Computed values

1. SnCuAuAg in P3m1: PET-MAD-S 1.6 (machine-learned potential) B0 97 GPa
2. MgAl in R-3m: MEAM (force field) B0 50 GPa
3. 1T-SnSe2 in P-3m1: LDA B0 42 GPa
4. MoZrTi2C4 in P2/m: PET-MAD-S 1.6 (machine-learned potential) B0 254 GPa
5. In2NP in P-4m2: MACE-MPA-0 (machine-learned potential) B0 77 GPa
6. Si5C3Ge2 in R3m: PET-OMAD-S (machine-learned potential) B0 125 GPa
7. Ti2CaBaO6 in Fm-3m: PBE B0 168 GPa
8. PtMo2 in R32: MACE-MPA-0 (machine-learned potential) B0 251 GPa
9. IrO2 in Pa-3: r2SCAN B0 327 GPa
10. In6As5Sb in P3m1: PBEsol B0 53 GPa
11. YPtBi in F-43m: revPBE B0 83 GPa
12. TaN in P63/mmc: PBE B0 337 GPa; vs expt.: TaN (phase not stated): bulk modulus = 288 GPa
13. Al2NP in R3m: PET-MAD-S 1.6 (machine-learned potential) B0 122 GPa
14. AgLi2 in P6/mmm: PBE B0 33 GPa
15. LiBr in Fm-3m, on the lattice of LiCl: PBE B0 59 GPa; vs expt.: unstrained LiBr (NaCl structure, Fm-3m): bulk modulus = 23.8 GPa (298 K, adiabatic)
16. HfB (hafnium monoboride) in Fm-3m, at the lattice parameters of HfC: PET-OMat-S (machine-learned potential) B0 270 GPa